Calculated properties

Compound  System  Functional  Remark  Result
V_O with 2 added H near the a-Al₂O₃/a-InGa₃Zn₂O₈ interface  0.3 Å into the amorphous InGa3Zn2O8 from interface 1  DFT-r2SCAN  one site in one model; a metastable level in HSE06; the glass itself may hold the carrier; the same calculation in HSE06 missed its lab check  ε(+1/0) − E_VBM, a-InGa₃Zn₂O₈ 0.69 eV
V_O with 2 added H near the a-HfO₂/a-InGa₃Zn₂O₈ interface  0.1 Å into the amorphous HfO2 from interface 2  TASK  one site in one model; the glass itself may hold the carrier; the passivant doesn't stay bonded at the defect; includes a wider rearrangement of the stack; the same calculation in HSE06 missed its lab check  ε(+4/+2) − E_VBM, a-InGa₃Zn₂O₈ 2.23 eV